Formula  Symmetry  Case  Theory  Remark  Result  experiment
reaction [Hf(OH)₄(H₂O)₂] + HF ⇌ [HfF(OH)₃(H₂O)₃] in aqueous solution  -  -  r²SCAN-D4/SMD//B3LYP-D4 with 12 explicit outer waters  not checked against measurements, and ωB97M-V/SMD's mean absolute error on binding constants is 1.8 log units  log10(Keq) at T = 25 °C 7.3  -
amorphous Al₂O₃ surface bearing 7.2 OH groups per nm²  -  reaction C5HF6O2* + H2 → Hhfac + H* at a full inhibitor layer of hexafluoroacetylacetone (enol) (bound by Hhfac + OH* → C5HO2F6* + H2O; 2.7 per nm²), 1.11 nm² of surface per supercell  r²SCAN+rVV10  one patch of a glass that a learned potential made; the slab has a lower form  H-Al distance of the bond formed in the reaction, in the product geometry 1.59 Å  -
bare Si₀.₅Ge₀.₅(001)-2×1 surface, epitaxially strained to silicon (−2.0%)  -  reaction BH3(g) → BH2* + H* (dissociative adsorption; BH2 goes to the Si atom and H to the Ge atom) at the two atoms of one dimer (bare Si and bare Ge), slab model with a 2.36 nm² lateral cell  HSE06-D3(BJ)//r²SCAN+rVV10  r2SCAN+rVV10 missed its lab check on barriers; one random arrangement of the alloy  transition-state energy relative to the adsorbed state 0.08 eV; apparent barrier referenced to separated reactants -1.69 eV; reverse activation energy 0.05 eV  -
loss of one H atom from adsorbed Si₂H₆ to the Mo(110) surface, leaving SiH₃SiH₂* and H*, at an oxygen precoverage of 10.7 atoms per nm²  -  slab area 1.12 × 10⁻¹⁴ cm² per cell  r²SCAN+rVV10//rev-vdW-DF2  not checked against measurements; the layer rearranges into a higher form than its reference, and a lower one may exist; an adsorbate has partly split; an adsorbed state may be short-lived; it may split as it lands; the layer rearranges into a lower form than its reference; the layer has a lower arrangement that the search missed  ΔEr (each adsorbed species calculated separately) -1.22 eV  -
reaction Ru(EtCp)2* + H* → Ru(EtCp)* + EtCpH* on Ru(10-15)  -  EtCpH: 1-ethylcyclopentadiene  optB88-vdW//rev-vdW-DF2  the same calculation in rev-vdW-DF2 missed its lab check; the saddle is only one stage's, and another may be higher; DFT didn't follow the whole path  ETS − EIS, with the reactants adsorbed separately as the initial state 1.05 eV  -
ionizing collision of an electron with a free TeO molecule yielding Te + O⁺ + 2e  -  -  PBE0-D3(BJ)//ωB97X-D3(BJ)  not checked against measurements  thermochemical onset at 0 K 17.51 eV  -
gas-phase reaction Zn(C2H5)I → ZnI + C2H5  -  -  optB88-vdW//PBE0-D3(BJ)  not checked against measurements  reaction enthalpy ΔrH at T = 298 K 254.7 kJ mol⁻¹  -
5-coordinate surface site on α-AlF₃(011̄2)  -  ligand transfer F* + TiCl4 → Cl* + TiFCl3, which hands Cl to a top Al atom (originally bonded to 5 F), periodic surface cell, 1.92 nm² in area  HSE06-D3(BJ)//r²SCAN+rVV10  not checked against measurements  reactant adsorption energy before reaction (negative means binding) -1.49 eV; E(adsorbed products) − E(separated reactants) -0.38 eV  -
gas-phase reaction Si(nPr)(OMe)3 + H2O → Si(OH)(OMe)3 + C3H8  -  -  CCSD(T)//PBE0-D3(BJ)  -  reaction enthalpy ΔHr at T = 298 K -113.8 kJ mol⁻¹  -
a-Al₂O₃-coated a-InGaZnO₄  -  O atom (bonded to 1 Al at 1.81 Å and 2 In at 2.02 to 2.15 Å; 1.9 Å into the amorphous InGaZnO4 from the interface) in a stack  HSE06 ΔSCF  atoms' shifts narrowly missed their lab check; one small model of the interface  ΔBE(O 1s) vs. the amorphous InGaZnO₄ interior mean -1.10 eV  -
a-InGaZnO (In:Ga:Zn = 2:1:1)  -  O atom (bonded to 3 In and 1 Zn at 2.05 to 2.29 Å), defect-free quenched configuration #3  HSE06 on r²SCAN geometries  such values missed their lab check; a learned potential made the glass  ¹⁷O quadrupolar coupling constant C_Q -2.95 MHz  -
hydrogen-terminated germanium (110) with one Ge-H bond per top-layer atom  -  etch step (*Ge)(*GeH)2GeH + HF(g) + H2O(g) → (*Ge)(*GeH)2GeF + H2(g) + H2O(g) (HF replacing H, with H2O as the proton's relay), simulation box with 1.36 nm² in-plane area  HSE06-D3(BJ)//r²SCAN+rVV10 with a ωB97M-V cluster correction  r2SCAN+rVV10 missed its lab check on barriers  intrinsic activation barrier (referenced to the adsorbed reactants) 1.83 eV; ΔE‡ measured from the separated reactants 1.21 eV; reverse activation energy relative to the adsorbed products 1.86 eV  -
SiO2 on Si0.75Ge0.25(001) strained to Si  -  O atom (bonded to 2 Si at 1.61 Å with an angle of 157°; 3.5 Å from the defect's centre; 2.2 Å into the amorphous SiO2 from the interface) at a Si dangling bond (backed by three Si) with As in place of the Si (charge 0; 0.6 Å into the Si0.75Ge0.25 from the interface) in a stack  PBEsol ΔSCF on HSE06 geometries  atoms' shifts narrowly missed their lab check; one small model of the interface; the alloy is an ordered stand-in  core-level shift (CLS) of O 1s from its mean binding energy inside the pristine (defect-free) amorphous SiO₂ -0.14 eV; initial-state component of the O 1s binding-energy shift, referenced to the average peak position inside the pristine a-SiO₂ 0.12 eV; O 1s binding energy shift arising from final-state effects, relative to the average line inside the amorphous SiO₂ in the absence of the defect -0.26 eV  -
the reaction OCHNCHO* + O* → OCHNCO* + OH* on Cu(111)  -  -  harmonic transition-state theory on RPBE//rev-vdW-DF2  -  log₁₀(k1/s⁻¹), forward step, per site with θ = 1 for each adsorbed reactant, T = 200 °C -3.5; log₁₀(k1/s⁻¹), forward step, per site with θ = 1 for each adsorbed reactant, T = 300 °C -0.6; log₁₀(k1/s⁻¹), forward step, per site with θ = 1 for each adsorbed reactant, T = 400 °C 1.5; log10 of the reverse reaction rate per site in s⁻¹ at unit coverages and 300 °C 2.1  -
bare RuAl (110) substrate  -  I atom (in I3Ti; bonded to Ti, and to 2 Ru of the surface; one of 2 alike) of reacted TiI4 (split into I3Ti (on Al and Ru) and I (on Al and Ru)), adsorption density 1.00 nm⁻²  r²SCAN+rVV10  other products may be lower  r(I-Ti) 2.91 Å; minimum adsorbate–substrate bond length d(I–Ru) 2.81 Å; d_max(I–Ru_surf) 2.92 Å; z coordinate relative to the highest non-hydrogen atom of the slab without adsorbate 2.6 Å  -
Ca₂MgPt₂  Immm  (111) surface orientation, in-plane transport direction orthogonal to [11̄0], no grain boundaries, purely diffuse surface scattering  r²SCAN + a Boltzmann size-effect model  not checked against measurements; its bulk resistivity comes from a calculation that missed its lab check  295 K resistivity of a 5 nm-thick film 31.7 μΩ cm; 295 K resistivity of a 10 nm-thick film 22.1 μΩ cm; 295 K resistivity of a 20 nm-thick film 16.9 μΩ cm  -
gas-phase electron-impact dissociative ionization Ti(NH₂) + e⁻ → NH₂⁺ + Ti + 2e⁻  -  -  r²SCAN-D4//ωB97X-D3(BJ)  not checked against measurements; a ground state's spin is unsure  thermochemical onset at 0 K 15.08 eV  -
monoclinic P21/c ZrO₂ with 6.25% cation-site La doping and 1.56% of O sites vacant for charge compensation  -  epitaxial constraint: polar phase (111), biaxial strain -3%, orientation of lowest energy for this phase, 1 SQS, Zr₃₀La₂O₆₃  r²SCAN+rVV10  -  mean Born charge of lanthanum 4.35 e; mean Born charge of zirconium 5.30 e; mean Born charge of oxygen -2.66 e  -
niobium disilicide (NbSi₂)  P6₄22  (101̄2) face, outer planes as cut: Si/NbSi/Nb/NbSi at depths of 0.0/0.4/0.8/1.3 Å  optB88-vdW//rev-vdW-DF2  not checked against measurements  work function φ 4.41 eV  NbSi2 (P6222): work function = 4.2 eV
fcc gold  -  N in an interstitial position (Nᵢ), lowest-energy state along the hop path  r2SCAN  the same calculation in PBEsol missed its lab check  relaxation volume 13.3 Å³  -
4H-SiC  P63mc  Ti on Si's site next to a vacancy of C, 4H polytype, charge -1, spin 1/2, on the hexagonal site of C and the quasi-cubic site of Si, about Cs symmetry, nucleus: C with 4 Si at 1.88 to 1.90 Å, 6.33 Å from the atom with the most spin, mean of 2 alike  r²SCAN on HSE06 geometries  in a test radical the isotropic part was over 25% off the all-electron value  isotropic ¹³C hyperfine coupling constant 7.58 MHz; b(¹³C) (where A∥ = a + 2b) 0.90 MHz  -
ZrF₂Cl⁺ + F + 2e⁻ channel in electron ionization of gaseous ZrF₃Cl  -  -  CCSD(T)//ωB97X-D3(BJ)  not checked against measurements  thermochemical onset at 0 K 14.61 eV  -
one hydrogen atom introduced into the amorphous Ru₅₀Ta₅₀ structure  -  single supercell, highest TS on the easiest percolation path, d(Ta) = 1.79, 1.81, 1.82 Å, w/o ZPE  RPBE on rescaled r²SCAN geometries  the same calculation in r2SCAN missed its lab check on diffusion barriers; for H in metallic glasses such barriers are mostly above the measured ones; a learned potential made the glass  overall activation barrier per atom for permeation from H₂ in the gas phase 0.34 eV; energy barrier to diffusion E_diff 0.40 eV  -
amorphous InGaZnO₄ cooled from the melt at 3 K/ps  -  O atom (bonded to 2 In and 1 Ga at 1.79 to 2.19 Å), defect-free quenched configuration #7  LAK on r²SCAN geometries  such values missed their lab check; a learned potential made the glass  ¹⁷O quadrupolar coupling constant C_Q 4.49 MHz  -
amorphous SiO₂ surface bearing 4.1 OH groups per nm²  -  reaction O-H* + Ru(dmpd)2 → O-Ru(dmpd)* + Hdmpd (Ru(dmpd)2 = bis(2,4-dimethylpentadienyl)ruthenium) at a full inhibitor layer of acetic acid (bound by AcOH + OH* → C2H3O2* + H2O; 3.4 per nm²), less one molecule per cell,, 1.45 nm² of surface per supercell  optB88-vdW//r²SCAN+rVV10  not checked against measurements; one patch of a glass that a learned potential made; the separated products may be too high; the slab has a lower form  reaction energy from the separated reactants to the separated products 0.37 eV  -
a-InGaZnO (In:Ga:Zn = 2:2:1)  -  O atom (bonded to 1 In and 2 Ga at 1.85 to 2.11 Å), defect-free quenched configuration #4  r²SCAN with semicore states  such values missed their lab check; a learned potential made the glass  ¹⁷O quadrupolar coupling constant C_Q 3.30 MHz  -
clean Ta(110)  -  reaction BuSH → SH* + C4H9* (BuSH = butanethiol), 1.23 nm² of surface per supercell  RPBE//r²SCAN+rVV10  r2SCAN+rVV10 missed its lab check on barriers; a lower path may exist  ΔE‡ (from the adsorbed state) 0.82 eV; transition-state energy referenced to the reactants at infinite separation 0.03 eV  -
titanium diboride (TiB₂)  P6/mmm  Cu diffusing interstitially  r2SCAN  -  Bader atomic charge of copper in the transition-state configuration -0.32 e; μ(Cu) at the transition state 0.0 Bohr magnetons; relaxation volume at the saddle point 17.2 Å³; closest Cu-B contact in the saddle-point configuration 1.97 Å; closest Cu-Ti contact in the saddle-point configuration 2.01 Å  -
Ta(CH3O)5 adsorbed on Al-terminated Al3Ta(110)  -  -  rev-vdW-DF2  some starts fell apart, so it may be short-lived  shortest Ta_ads–Ta_surf distance 2.93 Å; nearest-neighbour Ta_ads–Al_surf distance 3.02 Å; nearest-neighbour O_ads–Al_surf distance 1.89 Å; longest Ta–O bond in the adsorbed species 2.08 Å; longest C–O bond in the adsorbed species 1.43 Å  -
isolated neutral Cd–Te diatomic system  -  lowest-lying state found, measured from the free-atom dissociation limit  scalar-relativistic r²SCAN  not checked against measurements  energy relative to the separated atoms at R = 0.35 Å 9257.5 eV; energy relative to the separated atoms at R = 0.4 Å 6438.1 eV; energy relative to the separated atoms at R = 0.45 Å 4677.4 eV; energy relative to the separated atoms at R = 0.5 Å 3479.4 eV; energy relative to the separated atoms at R = 0.6 Å 1977.2 eV; energy relative to the separated atoms at R = 0.7 Å 1148.3 eV  -
amorphous indium zinc oxide with an atomic In:Zn ratio of 1:5  -  O atom (bonded to 1 In and 3 Zn; 2.90 Å from the defect) at an O vacancy holding one H (charge -1; as H on metal; the missing O was bonded to 4 Zn; nearest metals Zn at 1.8 Å, Zn at 1.9 Å, Zn at 2.1 Å, Zn at 2.7 Å and Zn at 3.1 Å)  LAK on r²SCAN geometries  such values missed their lab check; a learned potential made the glass; it may ionize in a larger cell; metals trap two of the electrons, and in HSE06 such forms are almost never as stable as charge +1  ¹⁷O quadrupolar coupling constant C_Q 2.49 MHz  -
a-InGaZnO (In:Ga:Zn = 10:1:1)  -  O atom (bonded to 3 In and 1 Zn; 3.31 Å from the defect) at an O vacancy holding one H (charge +1; as H on metal; the missing O was bonded to 2 In and 1 Ga; nearest metals Ga at 2.0 Å, In at 2.4 Å, In at 2.7 Å, In at 3.1 Å and In at 3.3 Å)  r2SCAN  not checked against measurements; a learned potential made the glass; without the cell's charged background, about 0.2 eV higher per unit of positive charge; with the core hole its sign may differ  ΔEB(O 1s, initial state) with respect to the pristine-film O average 0.54 eV; defect-induced initial-state shift in the O 1s binding energy of the same atom 0.18 eV  -